Calculated properties

At the r²SCAN+rVV10//rev-vdW-DF2 level, the reaction RuOF* → RuO* + F* on Ru(0001) (remark: this method puts whole depositions too far uphill) shows a ΔE<sub>rxn</sub> (species adsorbed separately) of 0.41 eV.